Computed values

crystal & space group & case & functional & remark & result & measured \\
\hline
tetragonal intermetallic Cr₄Al₃ & I4/mmm & (001) biaxial strain, ε = -0.8% & TASK & doubtful & net magnetic moment μ 0.14 μB per atom & - \\
TaNb2W3Al2 & C2 & - & optB88-vdW & - & DOS near EF (about ±0.2 eV) 1.017 states/eV per atom & - \\
Y6ScInN8 & P2/m & +1.6% uniaxial strain along [100] & DFT (r2SCAN) & - & first-shell Sc bond distance (max.) 2.393 angstrom; mean transverse normal strain -0.338 % & - \\
orthorhombic intermetallic NbPd₃Au₅ & Imm2 & - & DFT (PBEsol) & doubtful: the average over energy may be far from the value at the Fermi level itself, and can even change the other way & DOS near EF (about ±0.2 eV) 0.770 states/eV per atom & - \\
tetragonal ordered Ga₀.₅Al₀.₅Sb & P4̄m2 & P4̄m2 ordered phase, 22% dissimilar pairs & DFT (PBEsol) & - & mean atomic volume 28.9 Å³ per atom & - \\
hexagonal ordered InTe₀.₅Se₀.₅ & P6₃mc & - & SOGGA11-X & - & calculated band gap 2.40 eV & - \\
tetragonal rubidium zinc tin telluride Rb₂ZnSnTe₄ & I4̄2m & in the Rb₂CdSnTe₄ lattice & DFT (PBEsol) & - & bulk modulus 16 GPa & - \\
tetragonal intermetallic Y₂PdMn₃In₄ & P4̄m2 & - & HSE12 & - & DOS near EF (about ±0.2 eV) 0.366 states/eV per atom; spin polarization near the Fermi level -2.40 %; maximum local spin moment 4.609 Bohr magnetons & - \\
tetragonal intermetallic Cr₅Rh & P4/mmm & - & DFT (PBEsol) & doubtful & isotropic aggregate VS 3.562 km s⁻¹; elastic Debye temperature θD 520.5 K & - \\
tetragonal ordered Cs₁.₅Rb₀.₅S & P4̄m2 & - & DFT (PBEsol) & - & elastic constant C13 9.89 GPa; elastic constant C33 28.40 GPa; elastic constant C44 5.14 GPa; Poisson's ratio (Hill) 0.321; aggregate compressional wave velocity VP 2.608 km s⁻¹; isotropic aggregate VS 1.340 km s⁻¹ & - \\
RhLi7 & Fm-3m & - & RPA@r2SCAN & doubtful: it includes the strain energy of another functional's geometry & formation enthalpy 0.01 eV per atom & - \\
Fe5Ga2Ge & I4/mmm & - & MACE-MPA-0 (machine-learned potential) & - & mean atomic volume 12.3 Å³ per atom & - \\
monoclinic copper aluminum gallium telluride Cu₃AlGa₂Te₆ & Cm & Cm ordered phase, 40% dissimilar pairs & r2SCAN+D3(BJ)-ATM & doubtful: it includes the strain energy of another functional's geometry & formation enthalpy -0.28 eV per atom & - \\
ErPdAs & F-43m & on the lattice of ErPdSb & DFT (r2SCAN) & - & calculated band gap 0.00 eV & - \\
rhombohedral lanthanum tin iodide La₂SnI₂ & R3̄m & - & HSE06+D3 & - & calculated band gap 0.56 eV & - \\
Hf5Ge3 & P63/mcm & at 4 GPa & DFT (r2SCAN) & - & relative volume change -2.615 % & - \\
Ti2Hf2O7 & C2/m & - & DFT (PBEsol) & doubtful: it relaxed to a cell whose proportions differ from the given one's by over 8% & formation enthalpy -3.08 eV per atom & - \\
tetragonal scandium aluminum nitride Sc₅AlN₆ & P4/mmm & - & DFT (LDA) & doubtful: it includes the strain energy of another functional's geometry & formation enthalpy -2.39 eV per atom & - \\
CoZr4N5 & I4/m & spins ferromagnetic & OFR2 & doubtful: it includes the strain energy of another functional's geometry & formation enthalpy -1.60 eV per atom & - \\
monoclinic lanthanum yttrium lutetium oxide LaY₂Lu₃O₉ & Cm & - & DFT (r2SCAN) & - & mean atomic volume 13.8 Å³ per atom & - \\
cubic zirconium platinum germanide Zr₄Pt₇Ge₆ & Im3̄m & pressure: 10 GPa & SCAN & - & DOS near EF (about ±0.4 eV) 0.689 states/eV per atom & - \\
CIN & R3m & - & DFT (LDA) & doubtful: it includes the strain energy of another functional's geometry & formation enthalpy 0.45 eV per atom & formation enthalpy 166.2 kJ/mol (298 K) \\
tetragonal CS₂ (carbon disulfide) & P4₂/mnm & pressure: 2 GPa & HISS & doubtful & hole effective mass mh* harmonically averaged over directions 0.701 m0 & - \\
orthorhombic intermetallic Pt₃NiZn & Cmcm & magnetic moments reversed on every other (001) plane & DFT (PBEsol) & - & net magnetic moment μ 0.00 μB per atom & - \\
tetragonal intermetallic W₃Pd₂ & I4/mmm & (110) biaxial strain, ε = +3% & PET-OMAD-S (machine-learned potential) & - & E(ε) − E(0) 4.731 meV/atom; mean in-plane normal stress in the tension-positive convention 1.569 GPa & - \\
rhombohedral intermetallic Hf₇Co₆ & R3̄m & in the Nb₇Co₆ lattice & DFT (r2SCAN) & - & DOS near EF (about ±0.4 eV) 0.787 states/eV per atom & - \\
Mo3Ir2Ni & P-6m2 & - & DFT (r2SCAN) & - & DOS near EF (about ±0.2 eV) 0.855 states/eV per atom; Voigt–Reuss–Hill shear modulus 108.5 GPa; isotropic Young's modulus in the Voigt–Reuss–Hill (VRH) scheme 289.9 GPa; elastic constant C11 422.3 GPa; elastic constant C12 273.9 GPa; elastic constant C13 186.8 GPa & - \\
monoclinic intermetallic FePd₂Ni & P2/m & pressure: 4 GPa & DFT (PBEsol) & - & DOS near EF (about ±0.2 eV) 0.971 states/eV per atom; average Fermi velocity 3.019 10⁵ m/s; spin polarization near the Fermi level -69.35 %; maximum local spin moment 2.966 Bohr magnetons & - \\
orthorhombic lanthanum rhodium silicide La₃Rh₄Si₄ & Immm & - & PET-OMAD-S (machine-learned potential) & - & Voigt–Reuss–Hill shear modulus 38.70 GPa; isotropic Young's modulus in the Voigt–Reuss–Hill (VRH) scheme 105.1 GPa; Poisson's ratio (Hill) 0.357; aggregate compressional wave velocity VP 4.821 km s⁻¹; isotropic aggregate VS 2.272 km s⁻¹; elastic Debye temperature θD 285.6 K & - \\
trigonal Sn₇Si₂C₃ & P3m1 & pressure: 4 GPa & DFT (r2SCAN) & - & relative volume change -6.641 % & - \\
ZrTiSSe3 & Pm & +0.5% uniaxial strain along [001] & DFT (LDA) & - & DOS near EF (about ±0.2 eV) 0.157 states/eV per atom & - \\
Rb2ZnF2I2 & I4/mmm & - & DFT (r2SCAN) & - & formation enthalpy -2.04 eV per atom & - \\